Calculations on a (100) surface slab of CaRuCuSi₂ (about 8 Å thick, with Sr for the outermost Ca) with HSE06 yield a work function of 3.6 eV. With GGA-PBEsol, we obtain for a (1 0 0) slab of orthorhombic Y₃Rh (space group Pnma, #62) (10.6 Å film) a work function of 3.2 eV. Calculations on a (1 0 0) slab of orthorhombic V₂WCr₃ (space group Cmmm, #65) (8.3 Å film) with r²SCAN yield a work function of 4.8 eV. Calculations on a (1 0 0) slab of orthorhombic SrAs (space group Immm, #71) (9.1 Å film) with rev-vdW-DF2 (remark: doubtful) yield a work function of 2.9 eV. Calculations on a (1 1 0) slab of tetragonal Ti₂Ag₅ (space group I4/mmm, #139) (8.2 Å film) with r²SCAN yield a work function of 4.0 eV. Calculations on a (1 1 0) slab of tetragonal Ir₂InGa (space group P4/mmm, #123) (12.6 Å film) with OFR2 yield a work function of 4.8 eV. Calculations on a (112̄0) slab of trigonal Ru₃Co₂Ni (space group P3m1, #156) (5.3 Å film) with GGA-PBEsol yield a work function of 4.6 eV. Calculations on a (0 1 0) slab of orthorhombic ZrMoGe (space group Pnma, #62) (5.3 Å film) with r²SCAN yield a work function of 4.0 eV. Calculations on a (1 0 0) slab of tetragonal PtZn₃ (space group I4/mmm, #139) (9.3 Å film) with LDA yield a work function of 4.8 eV. With GGA-PBEsol, we obtain for a (0001) slab of C40 TiSi₂ (space group P6₂22, #180) (10.9 Å film) a work function of 3.8 eV. In the lab, TiSi2 (Fddd) shows a work function of 3.95 eV. Calculations on a (112̄0) slab of trigonal V₂Ru (space group P3̄m1, #164) (10.3 Å film) with GGA-PBEsol yield a work function of 4.6 eV. Calculations on a (101̄0) slab of hexagonal Y₃IrPd₂Al₃ (space group P6̄2m, #189) (12.1 Å film) with HSE06 yield a work function of 3.0 eV. With GGA-PBEsol, we obtain for a (0 1 0) slab of triclinic Ta₃W₂Mo₂ (space group P1̄, #2) (6.0 Å film) (remark: doubtful: a label or description may not fit the structure that was computed) a work function of 4.5 eV. Calculations on the (100) surface of LaIrSn3 (space group I4mm) (11.9 Å film) with HSE12s (remark: doubtful) yield a work function of 4.0 eV. With MVS, we obtain for a (1 0 1) slab of tetragonal Ag₂In₂Sn (space group P4/mbm, #127) (7.6 Å film) a work function of 4.2 eV. Calculations on a (1 1 0) slab of orthorhombic La₂Rh₂Au (space group Cmmm, #65) (11.4 Å film) with BLYP yield a work function of 2.4 eV.